Computed values

When neutral Va_Ge (site 2 of 2) in 4H-germanium (32-atom cell, from the pure elements) is calculated with DFT-PBEsol, the defect formation energy is 2.17 eV. When neutral Va_Hf in CHfNTi in P4/mmm, no. 123 (under -1% of biaxial strain in the (001) plane (on the ordered crystal's own axes), 32-atom cell, from the pure elements) is calculated with DFT-PBEsol, the defect formation energy is 5.44 eV. When neutral Va_Na in KNaNbO6Sb in F-43m, no. 216 (40-atom cell, from the pure elements) is calculated with DFT-PBE, the defect formation energy is 3.90 eV. When a neutral Ba vacancy in BaNi2P4 in I4/mmm (28-atom cell, from the pure elements) is calculated with PET-OMat-S (machine-learned potential), the defect formation energy is 3.67 eV. We ran PET-OMat-S (machine-learned potential) on neutral Va_La in L21 Cu2InLa (32-atom cell, from the pure elements) and found that its defect formation energy is 1.17 eV. When neutral Va_Zn (site 4 of 4) in ordered ZnS0.75Se0.25 in P3m1, no. 156 (32-atom cell, from the pure elements) is calculated with PET-OMat-S (machine-learned potential), the defect formation energy is 2.96 eV. When neutral Ni_V in D022 Ni3V (36-atom cell, Ni-rich) is calculated with DFT-PBE, the defect formation energy is 0.17 eV. We ran r2SCAN+rVV10 on neutral H_i in MoS2Se2V in P3m1, no. 156 (24-atom cell, from the pure elements) (remark: doubtful: it includes the strain energy of another functional's geometry) and found that its defect formation energy is 0.12 eV.